Computed values

r2SCAN run on KInSn2S6 (C2/m) finished: negative of the reaction energy for O2 uptake = 4.12 eV per molecule, first-step O2 uptake by mass = 16.4 %
r2SCAN+rVV10 run on Rb3As (P63/mmc) finished: negative of the reaction energy for O2 uptake = 6.97 eV per molecule, first-step O2 uptake by mass = 14.5 %